compound; symmetry; system; measured; theory; result
BiHg4Se2Cl5; #14; -; -; r2SCAN+rVV10; formation energy -0.77 eV/atom
KTe3; #12; -; -; r2SCAN+rVV10; "density 4.31 g/cm³; cohesive energy 2.56 eV/atom; states at Fermi level 0.437 per eV per atom"
RhTe2; #58; -; RhTe2 (phase not stated): superconducting temperature = 1.51 K; isotropic Eliashberg theory in PBEsol; superconducting temperature by isotropic Eliashberg theory 3.1 K
CsInMo2O8; P-3m1; -; -; DFT-r2SCAN; formation energy -2.15 eV/atom
Y2PdCd; #225; -; -; DFT-PBEsol; formation energy -0.57 eV/atom
ScSI; #59; -; -; rev-vdW-DF2; volume 29.2 Å³/atom
RbLiSiF6; #216; -; -; DFT-r2SCAN; volume 13.3 Å³/atom
Li2CaPb; #225; -; -; HSE06 with spin-orbit coupling; "band gap by HSE06 with spin-orbit coupling 0.00 eV; inversion energy by HSE06 (negative if inverted) -0.28 eV; topological band gap by HSE06 0.00 eV"
LiGe2As3; #9; -; -; DFT-r2SCAN; energy above competing phases 33 meV/atom
Ca2IrAl; #160; -; -; PBEsol with the coupling to phonons; Sommerfeld coefficient γ 9.25 mJ/(mol K²)
BaBr2; R3m; -; -; DFT-r2SCAN; net magnetic moment 0.00 μB/atom
BiCl; #12; -; -; r2SCAN+rVV10; "density-of-states mass of the electrons 0.51 mₑ; electron mass in the lightest direction 0.14 mₑ; electron mass in the heaviest direction 2.98 mₑ; electrons' distance to the next band at their edge 0.55 eV; density-of-states mass of the holes 0.53 mₑ; hole mass in the lightest direction 0.21 mₑ"
PdPt4InSi; #123; -; -; DFT-r2SCAN; formation energy -0.64 eV/atom
MgBe2Ta2N4; #166; -; -; r2SCAN+rVV10; net magnetic moment 0.00 μB/atom
KNaB2O4; #5; -; -; DFT-HSE06; calculated band gap 5.90 eV
CsAuH3; #136; -; -; r2SCAN+rVV10; "density 6.24 g/cm³; cohesive energy 2.58 eV/atom"
ZrTiSb; #129; -; -; DFT-PBEsol; phonon-limited resistivity at 300 K 25.8 μΩ cm
Ba2PbO3; P321; -; -; DFT-HSE06; calculated band gap 3.36 eV
KTaTe2; P63/mmc; temperature: 300, doping: 19; -; a constant relaxation time in r2SCAN; "Seebeck coefficient with 10¹⁹ electrons per cm³ at 300 K from the bands alone -458 μV/K; Seebeck coefficient with 10¹⁹ holes per cm³ at 300 K from the bands alone 369 μV/K"
Li2CeBr4Cl2; C2/m; -; -; DFT-HSE06; calculated band gap 2.21 eV
zinc-blende BP; -; -; -; DFT-r2SCAN; net magnetic moment 0.00 μB/atom
MAX-phase Ti2GaC; -; -; -; DFT-r2SCAN; formation energy -0.85 eV/atom
Zr2CdN; P63/mmc; -; -; DFT-PBEsol; "ratio of the highest to the lowest resistivity by direction 1.67; phonon-limited resistivity at 300 K along the best direction 19.77 μΩ cm; resistivity at 300 K of a square wire 8 nm wide 33.6 μΩ cm; Drude lifetime of the electrons at 300 K 13.5 fs; plasma energy in PBEsol 3.99 eV; phonon-limited resistivity at 77 K by Ziman's formula 3.28 μΩ cm"
NaSr2Ni3N3; Pmmm; -; -; r2SCAN+rVV10; volume 16.1 Å³/atom
YCoB2; #62; -; -; DFT-r2SCAN; volume 11.4 Å³/atom
Ta2RuH; I4/mcm; -; -; anisotropic Eliashberg theory in PBEsol; superconducting temperature by anisotropic Eliashberg theory 10.4 K
Ca3SbH(BH4)2; #31; non-spin-polarized; -; DFT-r2SCAN; "density 2.25 g/cm³; cohesive energy 3.36 eV/atom"
Ca2Hg2Te; #166; -; -; DFT-r2SCAN; net magnetic moment 0.00 μB/atom
Na4Nb3SbO12; #148; -; -; r2SCAN, of the electrons alone, at long wavelengths; "refractive index 2.210; birefringence 0.008"
Sr2Tl2N; #59; -; -; DFT-r2SCAN; "share of sunlight that a flat surface absorbs 44 %; plasmonic quality −ε1/ε2 at 633 nm 0.00; reflectance at 633 nm 55 %; transmittance of daylight through a film 10 nm thick 26 %"
KNa2Ni2N2; #65; -; -; r2SCAN+rVV10; volume 17.2 Å³/atom
KSrSF; #123; -; -; optB86b-vdW; net magnetic moment 0.00 μB/atom